Calculated properties

According to rev-vdW-DF2, CuInClBr (space group Amm2, No. 38) has an average v_F of 2.772 10⁵ m/s.
At the DFT-PBE level, La2AgAl (space group P4/mmm, No. 123) (under an applied pressure of 6 GPa) shows an average v_F of 3.533 10⁵ m/s.
According to DFT (LDA), Li2CdSn (space group Fm-3m, No. 225) (remark: doubtful) has an average v_F of 9.546 10⁵ m/s.
According to DFT-PBE, hcp Mg (space group P63/mmc) (at 1.5 GPa) has an average v_F of 10.13 10⁵ m/s.
According to RPBE, La2CdSi (space group Amm2) has an average v_F of 1.969 10⁵ m/s.
According to DFT (LDA), SnBi (space group Fm-3m) (remark: doubtful) has an average v_F of 13.43 10⁵ m/s.
At the r2SCAN+D3(BJ) level, Tl2SbBi (space group P4/mmm, No. 123) (remark: doubtful) shows an average v_F of 7.046 10⁵ m/s.
According to DFT (LDA), zirconium mononitride (space group P6_3/mmc, No. 194) (remark: doubtful) has an average v_F of 4.832 10⁵ m/s.
At the PW91 level, B11 TiAg (space group P4/nmm, No. 129) (remark: doubtful) shows an average v_F of 2.669 10⁵ m/s.
At the DFT-r2SCAN level, CsCl-type MgPd (space group Pm-3m) (remark: doubtful) shows an average v_F of 6.392 10⁵ m/s.
According to PBE+D3(BJ), cupric chloride (space group P4/mmm, No. 123) has an average v_F of 4.176 10⁵ m/s and an energy per atom referenced to the P21/c structure of 202.7 meV atom⁻¹.
According to revTPSS, Fe2PBr (space group R-3m, No. 166) (under an applied pressure of 3 GPa) has an average v_F of 1.822 10⁵ m/s and a largest local magnetic moment (spin contribution) of 0.998 Bohr magnetons.
According to DFT-PBE, Ga (space group Cmce) (remark: doubtful) has an average v_F of 7.241 10⁵ m/s and an energy per atom referenced to the I-43d structure of -18.63 meV atom⁻¹.
According to RPBE, PbSiCSn (space group P3m1) (remark: doubtful) has an average v_F of 7.224 10⁵ m/s.
At the r2SCAN+rVV10 level, CoAgCu2 (space group P4/mmm, No. 123) (remark: doubtful) shows an average v_F of 4.784 10⁵ m/s.
At the WC+SOC level, Al2PSb (space group R-3m) (remark: doubtful) shows an average v_F of 10.13 10⁵ m/s.
According to DFT-PBEsol, indium monosulfide (space group P6_3mc, No. 186) has an average v_F of 4.201 10⁵ m/s and an energy per atom referenced to the Pnnm structure of 247.6 meV atom⁻¹.
At the DFT-PBEsol level, 4H-Au (space group P63/mmc) (remark: doubtful) shows an average v_F of 13.01 10⁵ m/s.
According to DFT-PBEsol, MoVN2 (space group P4/mmm, No. 123) (under an applied pressure of 5 GPa) has an average v_F of 4.493 10⁵ m/s.
According to DFT-PBEsol, L11 NiCu (space group R-3m) has an average v_F of 3.515 10⁵ m/s and a largest local magnetic moment (spin contribution) of 0.095 Bohr magnetons.
At the DFT-PBE level, molybdenum monocarbide (space group Fm-3m, No. 225) (using the VC cell parameters) (remark: doubtful) shows an average v_F of 6.993 10⁵ m/s.
At the PW91 level, NiZnS2 (space group C2/m, No. 12) shows an average v_F of 2.467 10⁵ m/s.
At the DFT (LDA) level, CoNiGeSi (space group P4mm) shows an average v_F of 3.452 10⁵ m/s.
At the DFT (LDA) level, B2 TiRh (space group Pm-3m, No. 221) (remark: doubtful) shows an average v_F of 3.279 10⁵ m/s.